Computed values

compound  space group  case  theory  remark  result
hexagonal Y (yttrium)  P6_3/mmc  cleavage fracture on (11-20) planes  r²SCAN  this method missed its lab check; a lower, probably false magnetic state was set aside; leaves out plastic flow and lattice trapping  Griffith K_Ic for the least tough crack-front direction 0.381 MPa m^0.5; highest mode-I Griffith critical stress intensity K_G among all crack-front directions 0.384 MPa m^0.5
hexagonal Hf (hafnium metal)  P6_3/mmc  cleavage fracture on (0001) planes  r²SCAN  this method missed its lab check; r2SCAN probably overstates the clean faces' magnetism; leaves out plastic flow and lattice trapping  Griffith critical stress intensity factor K_Ic 0.83 MPa m^0.5
IrAl3  P63/mmc  cleavage on the (11-20) plane, Na3As-type structure  r²SCAN  this method missed its lab check; leaves out plastic flow and lattice trapping  Griffith K_Ic for the least tough crack-front direction 0.59 MPa m^0.5; highest mode-I Griffith critical stress intensity K_G among all crack-front directions 0.76 MPa m^0.5